First-principles data

compound & case & method & remark & result \\
\hline
gaseous ZnCl(OH2) & name: aquachlorozinc & ωB97M-V//ωB97X-D3(BJ) & not checked against measurements & adiabatic electron affinity (optimised anion fragmented but still loosely held together) 2.22 eV \\
gaseous HfH(NMe2)3 & name: tris(dimethylamido)hydridohafnium & ωB97M-V//ωB97X-D3(BJ) & not checked against measurements; more diffuse functions might bind the anion more; the ion is at best metastable & adiabatic electron affinity -0.69 eV; vertical electron detachment energy of the anion 0.12 eV \\
gaseous Al(Me-amd) & name: (N,N'-dimethylacetamidinato)aluminium & CCSD(T)//ωB97X-D3(BJ) & not checked against measurements; the ion is at best metastable; a dipole-bound anion wouldn't show in this basis & adiabatic electron affinity -0.31 eV \\
gaseous BF2I & name: difluoroiodoborane & ωB97M-V//ωB97X-D3(BJ) & not checked against measurements & adiabatic electron affinity 0.24 eV; vertical electron detachment energy of the anion 1.84 eV \\
gaseous BCl2(NEtMe) & name: dichloro(ethylmethylamino)borane & PBE0-D3(BJ)//ωB97X-D3(BJ) & not checked against measurements; the ion is at best metastable; a dipole-bound anion wouldn't show in this basis & adiabatic electron affinity -0.60 eV \\
gaseous AlMe(OH)2 & name: dihydroxo(methyl)aluminium & PBE0-D3(BJ)//ωB97X-D3(BJ) & not checked against measurements; the ion is at best metastable & adiabatic electron affinity 0.01 eV; vertical electron detachment energy of the anion 0.78 eV \\
gaseous NiF(dmap) & name: (1-dimethylamino-2-propoxo)fluoronickel & B2GP-PLYP-D3(BJ)//ωB97X-D3(BJ) & not checked against measurements; spin-contaminated; an electronic state is unsure & adiabatic electron affinity 0.28 eV; vertical electron detachment energy of the anion 0.62 eV \\
gaseous GaMe3 & name: trimethylgallium (TMGa) & CCSD(T)//ωB97X-D3(BJ) & not checked against measurements; the ion is at best metastable & adiabatic electron affinity -0.11 eV; vertical electron detachment energy of the anion 0.63 eV \\
gaseous TiCpF2 & name: (cyclopentadienyl)difluorotitanium & r²SCAN-D4//ωB97X-D3(BJ) & not checked against measurements; a ground state's spin is unsure & adiabatic electron affinity 0.53 eV; vertical electron detachment energy of the anion 0.92 eV \\
gaseous NiOI & name: iodooxonickel & PBE0-D3(BJ)//ωB97X-D3(BJ) & not checked against measurements & adiabatic electron affinity 3.25 eV \\
gaseous VI4 & name: vanadium tetraiodide & B2GP-PLYP-D3(BJ)//ωB97X-D3(BJ) & not checked against measurements & adiabatic electron affinity 3.41 eV \\
gaseous ZnCl(PMe3) & name: chloro(trimethylphosphine)zinc & ωB97M-V//ωB97X-D3(BJ) & not checked against measurements & adiabatic electron affinity (optimised anion fragmented but still loosely held together) 1.70 eV \\
gaseous Mo(NtBu)Me2 & name: (tert-butylimido)dimethylmolybdenum & r²SCAN-D4//ωB97X-D3(BJ) & not checked against measurements; a ground state's spin is unsure & adiabatic electron affinity 0.64 eV; vertical electron detachment energy of the anion 0.62 eV \\
gaseous SnMe3(OAc) & name: (acetato)trimethyltin & PBE0-D3(BJ)//ωB97X-D3(BJ) & not checked against measurements; the ion is at best metastable & adiabatic EA (anion rearranges during geometry optimization) -0.03 eV; E(neutral) − E(anion) at the rearranged anion geometry 1.83 eV \\
gaseous NiO & name: nickel monoxide & r²SCAN-D4//ωB97X-D3(BJ) & not checked against measurements; a ground state's spin is unsure & adiabatic electron affinity 1.48 eV; vertical electron detachment energy of the anion 1.53 eV \\
gaseous MoCl4(SH) & name: tetrachloro(sulfanyl)molybdenum & ωB97M-V//ωB97X-D3(BJ) & not checked against measurements & adiabatic electron affinity 4.14 eV \\
gaseous SiF3(NHtBu) & name: (tert-butylamino)trifluorosilane & B2GP-PLYP-D3(BJ)//ωB97X-D3(BJ) & not checked against measurements; the ion is at best metastable; a dipole-bound anion wouldn't show in this basis & adiabatic electron affinity -0.90 eV \\
gaseous BeF2 & name: beryllium difluoride & r²SCAN-D4//ωB97X-D3(BJ) & not checked against measurements; the ion is at best metastable & adiabatic electron affinity 0.09 eV; vertical electron detachment energy of the anion 0.68 eV \\
gaseous TaMe2 & name: dimethyltantalum & ωB97M-V//ωB97X-D3(BJ) & not checked against measurements; a ground state's spin is unsure & adiabatic electron affinity 0.46 eV \\
gaseous MoMe(CO)2 & name: dicarbonyl(methyl)molybdenum & PBE0-D3(BJ)//ωB97X-D3(BJ) & not checked against measurements; a ground state's spin is unsure & adiabatic electron affinity 1.57 eV; vertical electron detachment energy of the anion 2.46 eV \\
gaseous Zr(NHMe)(OMe)3 & name: trimethoxo(methylamido)zirconium & ωB97M-V//ωB97X-D3(BJ) & not checked against measurements; the ion is at best metastable & adiabatic electron affinity -0.48 eV; vertical electron detachment energy of the anion 0.56 eV \\
gaseous Mo(NtBu)2H & name: bis(tert-butylimido)hydridomolybdenum & B2GP-PLYP-D3(BJ)//ωB97X-D3(BJ) & not checked against measurements; a ground state's spin is unsure & adiabatic electron affinity 1.01 eV \\
gaseous SbH(SiMe3) & name: hydrido(trimethylsilyl)antimony & ωB97M-V//ωB97X-D3(BJ) & not checked against measurements & adiabatic electron affinity 1.54 eV \\
gaseous C3F5 (SMILES F[C]1C(F)(F)C1(F)F) & - & ωB97M-V//ωB97X-D3(BJ) & not checked against measurements & adiabatic electron affinity 2.75 eV \\